Simulation summary

According to DFT-PBEsol, As_{O} (site 1 of 4) in monazite-type lanthanum orthovanadate (1 of 16 replaced) has a net spin moment of the cell of 1 μB and a largest spin moment on one atom of 0.299 μB.

At the TASK level, Va_{P}^{0} (site 2 of 3) in As2 Ga6 P3 Sb1 (space group Pm) (calculated in a cell of 24 atoms) (remark: doubtful) shows a net spin moment of the cell of 0.333 μB and a largest spin moment on one atom of 0.044 μB.

According to hybrid DFT (HSE06), In substituting for Si in Gd2Si2O7 (space group C2/m) (1 in 6) has a net spin moment of the cell of 41 μB and a largest spin moment on one atom of 6.915 μB.

At the DFT (r2SCAN) level, Va_{K}^{0} (site 1 of 2) in dipotassium diselenide (space group P-62m) (calculated in a cell of 36 atoms) (remark: doubtful: the moment doesn't fit the electron count, so bands are partly filled on this k-mesh) shows a net spin moment of the cell of 0.512 μB and a largest spin moment on one atom of 0.062 μB.

At the DFT-PBEsol level, Al substituting for Pb in PbHfO3 (space group R3c) (1 in 6) shows a net spin moment of the cell of 1 μB and a largest spin moment on one atom of 0.159 μB.

At the DFT (LDA) level, Br_{i}^{0} in Br2 Se2 Zr1 (space group P-1) (calculated in a cell of 30 atoms) (remark: doubtful: the moment doesn't fit the electron count, so bands are partly filled on this k-mesh) shows a net spin moment of the cell of 0.667 μB and a largest spin moment on one atom of 0.129 μB.

At the r2SCAN+rVV10 level, Va_{Ni}^{0} in Cu2 Ni1 O4 Sn1 (space group P2/m) (calculated in a cell of 32 atoms) shows a net spin moment of the cell of 4 μB and a largest spin moment on one atom of 1.607 μB.

At the DFT (r2SCAN) level, Se_{I} in a sheet of Cl1 I2 Rh1 (1 of 16 replaced) shows a net spin moment of the cell of 1 μB and a largest spin moment on one atom of 0.424 μB.

According to rVV10, Sb_{S}^{0} (next to 1 H) in H1 S2 Sb1 (space group P-1) (calculated in a cell of 32 atoms) (remark: doubtful) has a net spin moment of the cell of 0.333 μB and a largest spin moment on one atom of 0.066 μB.

At the N12 level, In_{Cd} (site 1 of 3) in Cd3 Mg2 S6 Zn1 (space group P3m1) (1 of 12 replaced) (remark: doubtful: the moment doesn't fit the electron count, so bands are partly filled on this k-mesh) shows a net spin moment of the cell of 0.741 μB and a largest spin moment on one atom of 0.151 μB.

At the hybrid DFT (HSE06) level, P substituting for C in TiSiC2 (space group P-4m2) (6.25% P) (remark: doubtful) shows a net spin moment of the cell of 0.000 μB and a largest spin moment on one atom of 0.000 μB.

According to DFT-PBEsol, Hg_{Ga} in Cd1 Ga1 N1 O1 (space group Pca2_1) (1 of 8 replaced) has a net spin moment of the cell of 1 μB and a largest spin moment on one atom of 0.318 μB.

According to revTPSS, Ga_{Ge} in wurtz-stannite Li2CdGeO4 (1 of 4 replaced) has a net spin moment of the cell of 1 μB and a largest spin moment on one atom of 0.382 μB.

At the optPBE-vdW level, Cl_{O} (next to 1 Nb) in F1 Nb1 O4 Zr1 (space group P222_1) (1 of 16 replaced) (remark: doubtful) shows a net spin moment of the cell of 0.259 μB and a largest spin moment on one atom of 0.088 μB.

According to rVV10, C_{N} in F2 N2 Zn1 (space group C2/m) (1 of 14 replaced) has a net spin moment of the cell of 1 μB and a largest spin moment on one atom of 0.178 μB.

According to N12, Sb_{Co} in L10 CoPt (space group P4/mmm) (1 of 16 replaced) (remark: doubtful) has a net spin moment of the cell of 31.8 μB.

At the PBE0-1/3 level, Na_{Zn} in B1 zinc monoxide (1 of 27 replaced) (remark: doubtful) shows a net spin moment of the cell of 1 μB.

According to DFT (r2SCAN), Te_{Hg} in wurtz-stannite Cu2HgSiSe4 (1 of 4 replaced) has a net spin moment of the cell of 2 μB and a largest spin moment on one atom of 0.446 μB.

At the DFT (r2SCAN) level, Ru_{Ta} (6-fold site) in H1 Li1 O7 Sr1 Ta2 (space group Ama2) (dopant: Ru, 25%) (remark: doubtful: the moment doesn't fit the electron count, so bands are partly filled on this k-mesh) shows a net spin moment of the cell of 2.875 μB and a largest spin moment on one atom of 1.628 μB.

At the DFT (r2SCAN) level, Bi_{Ni} in Al1 La3 Ni1 S7 (space group P6_3) (1 of 4 replaced) (remark: not the ground state) shows a net spin moment of the cell of 5 μB and a largest spin moment on one atom of 1.411 μB.

According to r2SCAN+D3(BJ)-ATM, Li_{Sn} in orthorhombic dicadmium stannate (1 of 4 replaced) has a net spin moment of the cell of 3 μB and a largest spin moment on one atom of 0.409 μB.

According to DFT-PBEsol, Va_{At}^{0} in francium astatide (space group Pm-3m) (calculated in a cell of 32 atoms) (remark: doubtful: the moment doesn't fit the electron count, so bands are partly filled on this k-mesh) has a net spin moment of the cell of 0.755 μB and a largest spin moment on one atom of 0.007 μB.

According to DFT (r2SCAN), a neutral Rh-on-Na antisite (site 2 of 2) in Na2LiRhCl6 (space group R3) (30-atom cell) has a net spin moment of the cell of 2 μB and a largest spin moment on one atom of 0.788 μB.

According to vdW-DF-C09, O_{F} in F1 H4 K5 (space group Immm) (1 of 5 replaced) has a net spin moment of the cell of 0.988 μB and a largest spin moment on one atom of 0.738 μB.

According to SCAN, Va_{Ta}^{0} (site 2 of 2) in Al1 La1 O8 Ta2 (space group Cm) (calculated in a cell of 48 atoms) has a net spin moment of the cell of 1 μB and a largest spin moment on one atom of 0.697 μB.

At the DFT (r2SCAN) level, N_{O} (3-fold site) in Mn1 Na2 O6 Te1 (space group R3) (1 of 24 replaced) (remark: doubtful) shows a net spin moment of the cell of 11 μB and a largest spin moment on one atom of 2.641 μB.

At the vdW-DF-cx level, P substituting for Se in BiSeO (space group I4/mmm) (1 in 10) (remark: doubtful: the moment doesn't fit the electron count, so bands are partly filled on this k-mesh) shows a net spin moment of the cell of 0.809 μB and a largest spin moment on one atom of 0.196 μB.

At the PBEsol+SOC level, Pd_{Ca} in brownmillerite C2A (1 of 8 replaced) shows a net spin moment of the cell of 1.987 μB, a largest spin moment on one atom of 1.213 μB and a largest orbital moment on one atom, in size of 0.198 μB.

At the mBEEF level, Mn_{Ir} (site 1 of 2) in Co1 Ir2 Ru1 (space group I-4m2) (1 of 16 replaced) (remark: doubtful) shows a net spin moment of the cell of 18.93 μB.

At the DFT-PBEsol level, a neutral Li vacancy (site 2 of 2) in LiFeO3 (space group P1) (30-atom cell) (remark: not the ground state) shows a net spin moment of the cell of 17 μB and a largest spin moment on one atom of 2.090 μB.

According to revTPSS, H_{i}^{0} in Ru1 Sn1 (space group Pm-3m) (calculated in a cell of 32 atoms) (remark: doubtful) has a net spin moment of the cell of 0.005 μB and a largest spin moment on one atom of 0.003 μB.

According to rVV10, substitutional vanadium on the tellurium site in Bi2 O5 Te1 (space group Aem2) (1 of 4 replaced) has a net spin moment of the cell of 1 μB and a largest spin moment on one atom of 0.579 μB.